First-principles data

formula  space group  system  method  remark  result
Ti(CH₃CH(CH₃)O)4 + HCl → Ti(CH₃CH(CH₃)O)3Cl + CH₃CH(CH₃)OH (gas phase)  -  -  transition-state theory with Eckart tunneling on ωB97M-V//ωB97X-D3(BJ)  this method missed its lab check on rates; overstated, as the saddle lies below the reactants  log10 of the reaction probability per collision (100 °C, high-pressure limit) -0.9; log10 of the reaction probability per collision (200 °C, high-pressure limit) -1.7; log10 of the reaction probability per collision (300 °C, high-pressure limit) -2.2; log10 of the reaction probability per collision (400 °C, high-pressure limit) -2.5
the reaction SiH3CH3* → CH3* + SiH3* on Si-terminated tetragonal WSi2(112) precovered with 4.0 N(CH3)2 per nm²  -  1.24 nm² cell  r²SCAN+rVV10//rev-vdW-DF2  the same calculation in rev-vdW-DF2 missed its lab check on clean surfaces' barriers; the barrier may be too low, as DFT didn't follow the whole path  activation barrier from the adsorbed reactant 1.82 eV; reverse activation barrier from the separately adsorbed products 2.39 eV; energy of the transition state relative to the gas-phase reactant 1.51 eV
near-interface oxygen vacancy in a-HfO₂/a-SiO₂, structural model 2  -  1.8 Å into the amorphous HfO2 from interface 1, total charge 0, reaction: among the atoms of the O vacancy + H2, a step that breaks Hf-O, Hf-O, Hf-H, Hf-H, Hf-O and Hf-O and forms Hf-H, Hf-H, Hf-O and Hf-H  HISS  one path at one site in one model; not checked against measurements  reaction energy (final less initial state) -0.80 eV
a-InGaZnO (In:Ga:Zn = 3:2:1)  -  Ga atom (bonded to 4 O; 3.55 Å from the defect) at interstitial H (charge -1; as a hydroxyl; nearest metals In at 2.4 Å, Zn at 2.4 Å, In at 2.5 Å, Ga at 2.6 Å and In at 3.1 Å)  r2SCAN meta-GGA  such values missed their lab check; a learned potential made the glass; metals trap two of the electrons, and in HSE06 such forms are almost never as stable as charge +1  quadrupole coupling C_Q of ⁷¹Ga 21.2 MHz; field-gradient asymmetry η 0.73
reaction Rh(EtCp)(cod)* → Rh(cyclo[CH2CH2CHCHCH2CHCHCH])(EtCp)* + H* on Rh(111) precovered with 10.2 H per nm²  -  1.57 nm² cell, cod: 1,5-cyclooctadiene  harmonic transition-state theory on RPBE//rev-vdW-DF2  may be too fast, as any rise to the separated fragments isn't counted; the reactant is unbound in this method, so this means little  log10 of the forward rate constant in s⁻¹ (200 °C) 5.7; log10 of the forward rate constant in s⁻¹ (300 °C) 6.9; log10 of the forward rate constant in s⁻¹ (400 °C) 7.8
m-hafnia  -  In–Cu defect pair (In(Hf)–Cuᵢ), charge +1, spin 1/2, about C1 symmetry, nucleus: O with 1 Cu at 1.93 Å and 3 Hf at 2.15 to 2.21 Å, 1.93 Å from the atom with the most spin  DD-PBE0 on HSE06 geometries  -  isotropic ¹⁷O hyperfine coupling a -40.0 MHz; axial ¹⁷O hyperfine coupling b (A∥ = a + 2b) -16.2 MHz; quadrupole coupling eQVzz/h of ¹⁷O -3.19 MHz; net spin on the atom (in its Voronoi cell) 0.089 electrons
gaseous LaCp2  -  name: bis(cyclopentadienyl)lanthanum  binary-encounter-Bethe (BEB) theory on G0W0 levels//ωB97X-D3(BJ)  not checked against measurements  electron-impact ionization rate coefficient (Maxwellian electrons, kT = 2 eV) 6.2e-15 m³/s; electron-impact ionization rate coefficient (Maxwellian electrons, kT = 3 eV) 2.3e-14 m³/s; electron-impact ionization rate coefficient (Maxwellian electrons, kT = 5 eV) 8.3e-14 m³/s; electron-impact ionization rate coefficient (Maxwellian electrons, kT = 10 eV) 3e-13 m³/s
Al(C2H5)3 adsorbed on Al-terminated Al3Ti(110) precovered with 7.1 CH3 per nm²  -  1.4 nm² cell  rev-vdW-DF2  it may split as it lands; the layer has a lower arrangement that the search missed; the search may have missed a lower arrangement of the layer; the layer is metastable  Al-C bond length within the adsorbate 1.98 Å; C-C bond length within the adsorbate 1.54 Å
4H-silicon carbide  P6₃mc  Er substituting for Si (ErSi), 4H polytype, quasi-cubic (k) Si site, charge +1, 2 unpaired electrons, no free-carrier scattering, 1e20 defects/cm³, averaged over directions  PBEsol (partly with r²SCAN force constants) + T-matrix and Boltzmann transport  the same calculation in r2SCAN missed its lab check on dopants that give free carriers; the defect's scattering is probably a little low; leaves out scattering by the defect's spin or reorientation; rough, as its electronic state depends on the k-points; sensitive to a small gap between the defect's levels  lattice thermal conductivity at 300 K (free paths limited by boundaries to 20 nm) 23.6 W/(m K); lattice thermal conductivity at 300 K (free paths limited by boundaries to 100 nm) 48.7 W/(m K); lattice thermal conductivity at 300 K (free paths limited by boundaries to 1000 nm) 75.4 W/(m K)
NH₃-assisted aqueous H₂O₂ oxidation of Si-H in the Si(OSiH₃)₂(SiH₃)-H model cluster of native silicon oxide  -  3 further explicit waters, etchant at 1 mol/L, its parts already together, multistep oxidation  PBE0-D3(BJ)/SMD//B3LYP-D4  this method missed its lab check; the change with temperature is unreliable  log10 of the Eyring rate per bond in s⁻¹ (80 °C, 1 mol/L of preassociated etchant) 2.0
Mo₃Si (trimolybdenum silicide)  Pm3̄n  migration of the Ti interstitial  r2SCAN meta-GGA  not checked against measurements  migration barrier (in all three dimensions) 1.00 eV; solution energy at the highest saddle (against bulk Ti) 7.64 eV; energy of the true interstitial above the lowest form, where it takes a host atom's site 0.11 eV; migration barrier as a true interstitial, never resting on a host atom's site 0.89 eV
(110) surface of silicon with every outermost atom terminated by a single hydrogen atom  -  etch step (*Si)(*SiH)2Si• + CH2F2(g) → (*Si)(*SiH)2SiF + CH2F(g) (the dangling bond taking F from CH2F2), 1.25 nm² cell  transition-state theory on HSE06-D3(BJ)//r²SCAN+rVV10 with a CCSD(T) cluster correction  this method missed its lab check on barriers; semilocal DFT tends to lower or remove radicals' barriers  log10 of the rate of crossing the barrier in s⁻¹ (from the gas at 1 Torr, per free site, 25 °C) -18.5; log10 of the rate of crossing the barrier in s⁻¹ (from the gas at 1 Torr, per free site, 250 °C) -9.3; log10 of the rate of crossing the barrier in s⁻¹ (from the gas at 1 Torr, per free site, 600 °C) -4.1; log10 of the rate constant of crossing the barrier in s⁻¹ (from the adsorbed state, 25 °C) -10.1
CuAl₂ (copper dialuminide)  I4/mcm  randomly distributed substitutional Co on Cu sites, 11.9 per 100 lattice sites, or 36% of the Cu sites  DFT (PBEsol)  -  shortest distance from Co to the nearest Co 2.37 Å; shortest distance from Co to the nearest Cu 2.36 Å; shortest distance from Co to the nearest Al 2.40 Å; shortest distance from Cu to the nearest Cu 2.32 Å; shortest distance from Cu to the nearest Al 2.45 Å; shortest distance from Al to the nearest Al 2.64 Å
Mg interfacial diffusion along the coincidence boundary between Rh(111) and 3C-SiC(111) terminated by Si  -  matched at 4:3 surface cells, rotated by 30°, SiC strained by 0.7% and 0.7%  r2SCAN meta-GGA  this method missed its lab check; an idealized interface  energy of the substitutional Mg above the most stable state of Mg there 0.00 eV; energy of the pair of substitutional Mg and a vacancy on Rh sites above the most stable state of Mg there 1.37 eV
diffusion of the interstitial Cu along the Σ7 (321)[-111] symmetric tilt grain boundary in rock-salt TiN  -  -  DFT (PBEsol)  not checked against measurements  segregation energy from the same defect in bulk TiN (negative if bound) -6.00 eV
polar orthorhombic (Pca2_1) HfO₂, Y on 12.5% of cation sites, Ge on 6.25% of cation sites, compensating O vacancies on 3.12% of O sites  -  stress-free, one quasi-random Hf26Y4Ge2O62 cell, single domain, axis 1 the long one and 3 along the polarization as counted from fluorite  DFT (PBEsol)  not checked against measurements; functionals disagree widely  piezoelectric constant e33 -1.14 C/m²